We ran ωB97M-V//ωB97X-D3(BJ) on dissociative electron attachment to gas-phase Mo(O)H2 yielding Mo(O)H⁻ + H (remark: not checked against measurements; a ground state's spin is unsure) and found that its thermochemical threshold Eth(0 K) is 1.79 eV.